First-principles data

GeC3O8 (C2, #5)
functional: SevenNet-l3i5+D3(BJ) (machine-learned potential)
lowest zone-center optical phonon frequency (negative if imaginary): 114.5 cm-1

YInN2 (P4/mmm, #123)
functional: PBEsol
lowest zone-center optical phonon frequency (negative if imaginary): 113.7 cm-1